- Ir3 Os3 W1 (P6_3/m), (21-31) facet: r²SCAN work function 5.23 eV
- Pt8Ag (P-31m), (2-1-12) surface: r²SCAN work function 5.33 eV
- Pt1 Zn3 (P6_3/mmc), (10-13) facet: r²SCAN work function 4.50 eV
- Si3 Ti5 (P6_3/mcm), (10-11) facet: r²SCAN work function 3.55 eV; vs lab value: Si3 Ti5 (P63/mcm): work function = 3.71 eV